Simulation summary

DD-PBE0 on HSE06 geometries run on 4H-carborundum, P-for-C substitution neighboring a Mg-for-Si substitution, 4H polytype, charge +1, spin 1, on the quasi-cubic site of C and the quasi-cubic site of Si, about Cs symmetry, nucleus: C with 3 Si at 1.85 to 1.89 Å and 1 Mg at 2.11 Å, with the most spin, mean of 2 alike finished: A_iso(¹³C) = 22.0 MHz, ¹³C anisotropic hyperfine parameter b (A∥ = a + 2b) = 24.5 MHz, N↑ − N↓ in the atom's Voronoi cell = 0.522 electrons
HSE06 on r2SCAN geometries run on amorphous In-Zn oxide (In:Zn = 1:2), O atom (neighbours Zn at 1.95 Å (which has 4 O), Zn at 2.04 Å (4 O), In at 2.13 Å (5 O), In at 2.39 Å (3 O); 3.52 Å from the defect) at an O vacancy holding one H (charge -1; as H on metal; the missing O was bonded to 2 In and 2 Zn; nearest metals Zn at 1.9 Å, In at 2.1 Å, Zn at 2.4 Å, In at 2.5 Å and Zn at 2.9 Å) (remark: such values missed their lab check; a learned potential made the glass; it may ionize in a larger cell; metals trap two of the electrons, and in HSE06 such forms are almost never as stable as charge +1; includes a lasting rearrangement of the glass) finished: ¹⁷O quadrupolar coupling constant C_Q = -3.17 MHz, electric field gradient asymmetry parameter = 0.36
r²SCAN run on monoclinic gallia, Si-for-Ga substitution neighboring a Be-for-Ga substitution, charge 0, on the Ga site with 4 O at 1.84 to 1.87 Å, atom: O with 1 Si at 1.64 Å, 1 Be at 1.78 Å and 1 Ga at 2.02 Å, 1.6 Å from the defect finished: ground-state partial charge on oxygen from Bader analysis = -1.57 e, Bader charge difference Δq of O (defective minus pristine crystal) = -0.27 e
harmonic transition-state theory on optB88-vdW//rev-vdW-DF2 run on reaction Ru(C2H5)Cp(CO)2* → Ru(C2H5)Cp(CO)* + CO* on Ru(10-15) precovered with 8.9 O per nm², slab cell with a surface area of 1.69 nm² (remark: the same calculation in rev-vdW-DF2 missed its lab check on clean surfaces' barriers; the layer rearranges into a higher form than its reference, and a lower one may exist; the layer has a lower arrangement that the search missed; the barrier may be too high, as the path starts above the reactants' lowest state; the search may have missed a lower arrangement of the layer; may be too fast, as any rise to the separated fragments isn't counted) finished: log10 of the forward rate coefficient in s⁻¹ at 200 °C = 5.9, log10 of the forward rate coefficient in s⁻¹ at 300 °C = 7.0, log10 of the forward rate coefficient in s⁻¹ at 400 °C = 7.9